With scalar-relativistic r2SCAN, we obtain for a pair of neutral S and Pb atoms in vacuum (lowest state found, a positive value means Pb is the positive end of the dipole) a dipole moment at R = 1.3 Å of -0.16 D, a dipole moment at R = 1.4 Å of -0.25 D, a dipole moment at R = 1.5 Å of -0.12 D, a dipole moment at R = 1.6 Å of 0.20 D, a dipole moment at R = 1.8 Å of 1.19 D and a dipole moment at R = 2 Å of 2.35 D.
With PBEsol on rescaled r2SCAN geometries, we obtain for cleavage on the (111) plane of copper (Cu) (space group Fm3̄m) (interlayer spacing 2.06 Å at the cleavage plane) (remark: not checked against measurements) a work of cleavage into two relaxed (1×1) surfaces of 3.29 J/m^2, an unrelaxed cleavage energy (total for both faces) of 3.29 J/m^2 and an ideal cleavage strength (rigid separation, estimated at the opening where the r2SCAN stress peaks) of 23.7 GPa.
With r2SCAN+rVV10, we obtain for single tungsten adatom on a suspended hexagonal SiO₂ bilayer without defects (as adsorbed) an atoms-in-molecules (AIM) charge on W of 0.07 e, a local magnetic moment on the W atom from Hirshfeld partitioning of 5.74 μB, a total magnetisation of 6 μB, a minimum W–O distance of 3.53 angstrom and a minimum W–Si distance of 4.20 angstrom.
Calculations on the etch step (*Ge)2(*GeH)Ge(SH) + HF(g) + HF(g) → (*Ge)2(*GeH)GeF + HF(g) + H2S(g) (HF replacing SH, with a second HF as the proton's relay) on Ge(100)-(2×1) with mixed SH/H termination, one SH and one H on every dimer, all SH on a common side of the row (at a site where one Ge atom starts bonded to S at 2.26, Ge at 2.45, Ge at 2.46, Ge at 2.50 Å, 1.28 nm² cell) with r2SCAN+rVV10 yield a lower bound on ν‡, the imaginary frequency at the saddle point of 29 cm⁻¹.
With PBEsol ΔSCF on r2SCAN+rVV10 geometries, we obtain for a Hf atom (in C3H9HfO3; bonded to 3 O, and to Si of the surface) of the adsorbed product of the step Si-H* + Hf(OMe)4 → Si-Hf(OMe)3* + MeOH on Si(100)-(2×1) with two H atoms per dimer, one at each end (θ = 0.85 nm⁻²) (remark: its lab check passed, but had no case like this; its calibration, in a metal, may not carry over; the product may have lower forms; less sure, as electrons probably drifted into a level that the hole pulls down; less sure for a transition metal in a compound) a binding energy E_b of the hafnium 4f7/2 level with respect to the vacuum level of the surface without adsorbates (calibrated to one measured line) of 20.56 eV.
With RPBE ΔSCF on r2SCAN+rVV10 geometries, we obtain for an O atom (in C2H5O; bonded to C, and to 3 Ru of the surface) of reacted MeCHO (turned into C2H5O (with H from the slab, on Ru)) on (0001) surface of ruthenium with every fcc hollow occupied by one hydrogen atom (θ = 0.99 nm⁻²) (remark: not checked against measurements; other products may be lower) a core-level O 1s binding-energy shift (relative to O bonded to C in gaseous MeCHO, after adding the adsorbate-free surface's work function) of -2.25 eV.
With rev-vdW-DF2, we obtain for the reaction Al(CH3CH(CH2)CH3)(CH3CH(CH3)O)* → Al(CH3CH(CH3)O)* + CH3CH(CH2)CH3* on Al-terminated Al3Ti(110) (remark: this method missed its lab check) an E_a from the adsorbed reactant of 1.00 eV.
With PBE0-D3(BJ)//ωB97X-D3(BJ), we obtain for the gas-phase ion-pair formation e⁻ + GaMe2(NHMe) → GaMe(NHMe)⁺ + CH3⁻ + e⁻ (remark: not checked against measurements) a thermodynamic energy threshold E_thr at 0 K of 9.42 eV.
Calculations on the gas-phase dissociative ionization e⁻ + SiCl(OMe)2 → SiCl(OMe)⁺ + OCH3 + 2 e⁻ with r2SCAN-D4//ωB97X-D3(BJ) (remark: not checked against measurements) yield a thermodynamic energy threshold E_thr at 0 K of 11.78 eV.
Calculations on gaseous AsH2(NHMe)⁺ (doublet, cation of: (methylamino)arsine) with ωB97X-D3(BJ) yield an E_ZPE of 1.906 eV.
Calculations on the band of the skeletal bend at C bonded to two C and Si (mixed with the C-C stretch of CH bonded to two C; Si-C stretch of C bonded to two C and Si; one mode per cell) at the reacting site after the step O-H* + SiPh(OMe)3 → O-SiPh(OMe)2* + MeOH on a-SiO₂ terminated by OH at an areal density of 4.1 nm⁻² (A_cell = 1.5 nm²) with DFT-PBEsol (remark: such values missed their lab check in r2SCAN+rVV10; one small patch, and a learned potential made the glass; the product may have lower forms) yield a harmonic normal-mode frequency of 1122 cm⁻¹.
With DFT-r2SCAN, we obtain for an O atom (bonded to 3 In and 1 Zn; 3.21 Å from the defect) at an O vacancy holding two H (charge 0; as two H on metals; the missing O was bonded to 3 In and 1 Zn; nearest metals In at 2.1 Å, Zn at 2.3 Å, In at 2.5 Å, In at 2.6 Å and Zn at 3.4 Å) in a-InGaZnO (In:Ga:Zn = 1:1:2) (remark: such values missed their lab check; a learned potential made the glass; includes a lasting rearrangement of the glass) a ¹⁷O NMR quadrupolar coupling parameter C_Q of 1.92 MHz and a quadrupolar asymmetry parameter η_Q of 0.45.
Calculations on the reaction SiH3CH3(g) → SiH2CH3* + H* (dissociative adsorption; SiH2CH3 goes to the C atom and H to the Si atom) at an atom of a step's edge and the lower terrace's nearest (bare Si and bare C) on otherwise H-terminated 4H-SiC(0001̄) with bilayer steps (lateral cell area of 2.62 nm²) with HSE06-D3(BJ)//r2SCAN+rVV10 (remark: r2SCAN+rVV10 missed its lab check on barriers; a barrierless path may exist; a lower path may exist; the saddle may be that of another motion) yield an activation barrier from the adsorbed state of 0.01 eV, a transition state energy with respect to the isolated reactants of -0.89 eV, a reverse activation energy of 2.26 eV and a maximum uphill energy along the reaction pathway, from any state to any later one of 0.01 eV.
Calculations on the gas-phase reaction Al(iPr-amd)Cl2 → Al(CH3)Cl2 + CH3CH(CH3)NC(CH3)NCHCH3 (iPr-amd: N,N'-diisopropylacetamidinate) with optB88-vdW//PBE0-D3(BJ) (remark: not checked against measurements) yield an enthalpy change for the reaction at 298 K of 270.5 kJ/mol.
With HISS + transition-state theory with a kT/h prefactor, we obtain for an O dangling bond (backed by one Hf) near the interface of amorphous HfO2 on monolayer WS2 (1.4 Å into the amorphous HfO2 from interface 1, total charge 0, reaction: O-H + H′2 → O-H′ + HH′) (remark: one path at one site in one model; not checked against measurements) a base-10 logarithm of the zero-point-corrected forward rate in s⁻¹ at 125 °C of -10.5, a base-10 logarithm of the zero-point-corrected forward rate in s⁻¹ at 400 °C of -0.7, a log10 of the ZPE-corrected reverse rate constant in s⁻¹ at 125 °C of -9.7 and a log10 of the ZPE-corrected reverse rate constant in s⁻¹ at 400 °C of -0.2.
With r2SCAN+rVV10//rev-vdW-DF2, we obtain for the reaction Ni(Me-amd)2(g) → Ni(s) + 2 CH3NC(CH3)NCH2(g) + H2(g) (Me-amd: N,N'-dimethylacetamidinate) (remark: this method missed its lab check, putting depositions too far uphill) a reaction energy from total electronic energies of 2.14 eV, a Gibbs free energy change at 200 °C for gaseous reactants and products each at 1 bar of 0.43 eV, a Gibbs free energy change at 300 °C for gaseous reactants and products each at 1 bar of 0.13 eV and a Gibbs free energy change at 400 °C for gaseous reactants and products each at 1 bar of -0.16 eV.